Computed values

A Zn atom (bonded to 3 O and 1 H; to 4 O without the defect; 1.90 Å from the defect) at an O vacancy holding one H (charge +1; as H on metal; the missing O was bonded to 1 Ga and 2 Zn; nearest metals Ga at 1.7 Å, Zn at 2.0 Å, Zn at 2.1 Å, Ga at 3.0 Å and Zn at 3.4 Å) in amorphous Ga-Zn oxide (Ga:Zn = 1:2) was studied in LAK on r2SCAN geometries (remark: such values missed their lab check; a learned potential made the glass), where its quadrupole coupling C_Q of ⁶⁷Zn equals -38.1 MHz.
a single Pt adatom on Rh(111) under 3% of biaxial compression was studied in PBEsol, where its distance to the nearest Rh atom (at the easiest hop's saddle) equals 2.47 Å, its height above the clean surface's outermost atom (at the easiest hop's saddle) equals 2.03 Å, its Bader charge (at the easiest hop's saddle) equals -0.20 e and its magnitude of its Hirshfeld spin moment (at the easiest hop's saddle) equals 0.00 μB.
tin on the gallium site with added fluorine near the interface of a-Al$_{2}$O$_{3}$ on a-InGaZnO$_{4}$ (depth in a-InGaZnO$_{4}$ = 0.6 Å, relative to interface 1) was studied in HSE06 (remark: one site in one model; the passivant doesn't stay bonded at the defect; its depth differs with its charge; not checked against measurements), where its passivation reaction energy (negative if exothermic) exchanging atoms with F2 molecules (Fermi level at mid-gap of amorphous InGaZnO4) equals -2.10 eV and its passivation reaction energy (negative if exothermic) from HF, releasing 1/2 H2 (Fermi level at mid-gap of amorphous InGaZnO4) equals 0.80 eV.
interstitial H near the interface of orthorhombic Hf0.5Zr0.5O2(100) on amorphous Al2O3 (6.5 Å into the orthorhombic Hf0.5Zr0.5O2 from interface 1, bonded to 1 O at charge +1, bonded to 1 Hf + 1 Zr at charge -1) was studied in HISS (remark: one site in one model; the H stays a proton, with its electrons on the stack's own atoms; its depth differs with its charge; the same calculation in HSE06 missed its lab check), where its effective correlation energy U (charge 0) equals -2.87 eV.
The lithium–sulfur complex (Li$_\text{Ga}$–S$_\text{O}$) in monoclinic gallium sesquioxide (charge +1, spin 1/2, on the Ga site with 4 O at a mean 1.84 Å and the O site with 3 Ga at a mean 1.91 Å, about C1 symmetry, nucleus: O with 3 Ga at 1.84 to 1.97 Å, 2.78 Å from the atom with the most spin) was studied in DD-PBE0 on HSE06 geometries (remark: this charge is never the stable one), where its isotropic ¹⁷O hyperfine coupling a equals -34.3 MHz, its axial ¹⁷O hyperfine coupling b (A∥ = a + 2b) equals -12.3 MHz, its quadrupole coupling eQVzz/h of ¹⁷O equals 4.23 MHz and its net spin on the atom (in its Voronoi cell) equals 0.076 electrons.
interstitially incorporated Pt in amorphous Si$_{2}$N$_{2}$O (electron chemical potential at midgap) was studied in r2SCAN+rVV10 on r2SCAN geometries (remark: not checked against measurements; a learned potential made the glass; the guest binds to a flaw of the glass in some cells), where its most stable charge state equals 0.00 e.
(Ga, Gd)-codoped w-AlN with Ga on 8.33% and Gd on 8.33% of cation sites (unstressed, one Al$_{40}$Ga$_{4}$Gd$_{4}$N$_{48}$ SQS, +P to −P along the lowest unconstrained path located, 48 f.u. switched) was studied in r²SCAN (remark: not checked against measurements), where its switching barrier equals 74.1 meV per formula unit.
An ordered monolayer of the phosphonic acid C8H19O3P (R-PO(OH)2 → RPO3H* + H*, R = octyl, H* on a surface anion) on pristine α-Al$_{2}$O$_{3}$(1$\bar{1}$02) (surface density 4.11 molecules per nm², 1 in each cell) was studied in BEEF-vdW on rev-vdW-DF2 geometries (remark: this kind of calculation missed its lab check; such changes were mostly too negative), where its change in work function on coating (the step in the vacuum level, with no band bending) equals -1.09 eV.
Within r2SCAN on HSE06 geometries, the hydrogen–hydrogen complex (H$_\text{i}$–H$_\text{i}$) in zircon-type ZrSiO$_{4}$ (charge -1, spin 1/2, about C1 symmetry, nucleus: Zr with 8 O at 2.19 to 2.33 Å and 1 H at 2.31 Å, with the most spin) (remark: not checked against measurements; this charge is never the stable one) is found to have a quadrupole coupling eQVzz/h of ⁹¹Zr of -40.6 MHz.
Within DD-r2SCAN, iridium incorporated on the titanium sublattice (Ir$_\text{Ti}$) in rutile titanium(IV) oxide in P4$_{2}$/mnm, tetragonal (total magnetic moment 2 μB for q = +1 and 1 μB for q = 0) (remark: depends on the cell's size) is found to have a mass-weighted displacement ΔQ between the charge states (+1/0) of 2.12 amu^½ Å and a largest displacement of an atom between the charge states (+1/0) of 0.07 Å.
the product complex of the gas-phase ligand exchange Ir(CH3)F5 + Al(CH3)3 → Ir(CH3)2F4 + Al(CH3)2F (quartet) was studied in PBE0-D3(BJ)//ωB97X-D3(BJ) (remark: not checked against measurements; strong spin-orbit coupling is left out), where its enthalpy at 298 K relative to the separated reactants equals -432.4 kJ/mol.
The band of the C-H stretch of CH3 bonded to N (one mode per cell) at the reacting site before the step N-Hf(NH2)(NEtMe)2* + NH3 → N-Hf(NH2)2(NEtMe)* + HNEtMe (earlier: Hf(NEtMe)4 binds at N-H and loses NEtMe as HNEtMe, then NH3 replaces the grafted group's NEtMe with NH2, releasing HNEtMe) on β-Si$_{3}$N$_{4}$(0001) with surface densities of 6.0 nm⁻² for NH$_{2}$ and 6.0 nm⁻² for NH (computational cell 1.5 nm² in area) was studied in r2SCAN+rVV10, where its mean length of the stretching bonds equals 1.093 Å and its Cartesian force constant between the bond's two atoms (along the bond) equals 29.5 eV/Å².
The reaction HBr(g) → Br(surface) + 1/2 H2(g) on C54-TiSi$_{2}$(001), restructured from the clean surface, after adsorbing 11.5 Br per nm² (periodic surface cell, 1.57 nm² in area) was studied in rev-vdW-DF2//r2SCAN+rVV10 (remark: not checked against measurements; a rebuilt layer, which a real surface needn't reach), where its mean reaction energy (from zero up to this coverage) equals -1.25 eV.
Within HSE06 ΔSCF on r2SCAN geometries, the metal atom (of those within 4 Å) whose 1s level changes most at an O vacancy (charge +2) in amorphous In-Ga-O with In:Ga = 2:1 (remark: not checked against measurements; a learned potential made the glass; some sites include a lasting rearrangement of the glass) is found to have a scatter (1σ) of the core-level In 3d binding-energy shift (over 21 sites where that is In) of 0.38 eV.
Within r2SCAN molecular dynamics, the Sb primary knock-on atom (PKA) in Sb$_{2}$Te$_{3}$ (diantimony tritelluride) (tetradymite, 140-atom cell, T = 0 K, lattice relaxed with r2SCAN+rVV10, knock-on atom with 6 Te neighbours, launched along [-0.38 -0.62 1 0.15], 31° from pointing straight at a bonded neighbour, 1.5 Å miss distance from the Te atom 2.6 Å ahead, one MD trajectory, recoil energy 7.57 eV) is found to have a number of atoms left out of place (interstitial, shifted or on another element's site) of 1, a number of atoms that took a like atom's site of 0.00 and a final distance of the struck atom from its site of 2.6 Å.
Within HSE06 on r2SCAN geometries, an O atom (bonded to 3 In at 2.05 to 2.08 Å) in amorphous In-Zn oxide (In:Zn = 2:1) (defect-free, quenched sample 8) (remark: such values missed their lab check; a learned potential made the glass) is found to have a quadrupole coupling C_Q of ¹⁷O of 6.25 MHz.
Within TASK on r2SCAN geometries, GaAlAs2 (P-4m2) with Te on 1.56% of the As sites (3.4×10²⁰ cm⁻³) (ordered alloy, periodic array of neutral dopants, at the undoped r2SCAN lattice, no spin-orbit coupling) (remark: the same calculation in HSE06 missed its lab check) is found to have a calculated change in the band gap (undoped host with as many electrons in jellium) of -0.008 eV.
Within PBE0-D3(BJ) on r2SCAN+rVV10 geometries, the reaction Si-O + H2 → Si-H + H-O of one molecule with one Si-O bond in Hf$_{2}$Si$_{2}$O$_{5}$N$_{2}$ glass (site selected as typical, Si–O distance 1.63 Å, first shell of 1 O and 3 N for the attacked Si and 2 Si for the leaving O, Si–O–Si = 132°) (remark: a learned potential made the glass) is found to have a calculated gap of the cell at Γ (before the molecule comes) of 4.85 eV and a calculated gap of the cell at Γ (with the molecule beside it, before it reacts) of 4.89 eV.
the reaction Al(CH$_{3}$)$_{3}$* → Al(CH$_{3}$)$_{2}$* + CH$_{3}$* on Al/Ni-terminated NiAl(110) precovered with 2.4 acac per nm² (1.64 nm² cell, acac: acetylacetonate) was studied in rev-vdW-DF2 (remark: this method puts whole depositions too far uphill), where its reaction energy (each species adsorbed separately) equals -0.63 eV.
the fourth intermediate in the aqueous cleavage of the Zr-O bond of Zr(OH)2F-OZr(OH)3 (a cluster model of ZrO2) by H2O2 (keeping its O-O bond) (3 further explicit waters, etchant at 1 mol/L, a path on which the metal first binds the new group; at this point: with the bond whole and a new group other than water on the metal) was studied in ωB97M-V/SMD//B3LYP-D4, where its Zr-O Wiberg bond order (bond to the leaving group) equals 0.48, its intrinsic atomic orbital charge on the central Zr equals 1.73 e and its intrinsic atomic orbital charge on the leaving O equals -0.82 e.
Within transition-state theory on HSE06-D3(BJ)//r2SCAN+rVV10 with a ωB97M-V cluster correction, the reaction Sn-O-H* + SiH(NMe2)3 → Sn-O-SiH(NMe2)2* + HNMe2 (next cycle's ligand exchange; following O-H* + SnCl4 → O-SnCl3* + HCl and then O-SnCl3* + H2O → O-SnCl2(OH)* + HCl and then O-SnCl2(OH)* + H2O → O-SnCl(OH)2* + HCl and then O-SnCl(OH)2* + H2O → O-Sn(OH)3* + HCl; the grafted Sn is bonded to one O and one OH of the surface) on α-cristobalite SiO$_{2}$(101) slab with 4.9 single Si–OH groups per square nanometer of surface (simulation box cross-sectional area: 1.63 nm2) (remark: r2SCAN+rVV10 missed its lab check on barriers; a lower path may exist; the barrier may be largely the molecule's release from another site; the starting surface has a lower form) is found to have a log10 of the rate constant of crossing the barrier in s⁻¹ (from the adsorbed state, 100 °C) of 6.5, a log10 of the rate constant of crossing the barrier in s⁻¹ (from the adsorbed state, 200 °C) of 7.9, a log10 of the rate constant of crossing the barrier in s⁻¹ (from the adsorbed state, 300 °C) of 8.8 and a log10 of the rate constant of crossing the barrier in s⁻¹ (from the adsorbed state, 400 °C) of 9.4.
Within r²SCAN, the lithium–scandium complex (Li$_\text{Ga}$–Sc$_\text{Ga}$) in GaN (gallium mononitride) (total magnetic moment 2 μB for q = 0 and 1 μB for q = -1) (remark: the spin is unsure; such values missed their lab check) is found to have an effective phonon energy (charge 0, along the 0/-1 configuration coordinate) of 25 meV, a relaxation energy (charge -1, from the geometry of charge 0) of 0.30 eV, a Huang Rhys factor (charge -1, from the geometry of charge 0) of 5.5, an effective phonon energy (charge -1, along the 0/-1 configuration coordinate) of 40 meV and an emission width at 0 K (electron capture at charge 0) of 0.31 eV.
An unsupported (110) film with a thickness of 3.99 nm, made of Nb (columbium) in Im$\bar{3}$m, cubic (17-layer slab) was studied in r²SCAN (remark: a lower magnetic state may have been missed), where its density of states at the Fermi level equals 1.37 states/(eV atom).
Within RPBE//rev-vdW-DF2, H transfer to the surface ((CH$_{3}$)$_{3}$CN* → CH$_{3}$C(CH$_{2}$)(CH$_{3}$)N* + H*) on the Si-terminated (112) slab of tetragonal MoSi$_{2}$ with a preadsorbed N layer of 7.3 atoms nm⁻² (slab area 1.24 × 10⁻¹⁴ cm² per cell) (remark: not checked against measurements; the surface itself rearranges; an adsorbed state may be short-lived; the layer rearranges into a higher form than its reference, and a lower one may exist; the layer has a lower arrangement that the search missed; may include a further rebuilding of the surface) is found to have a reaction energy (each species adsorbed separately) of -0.31 eV.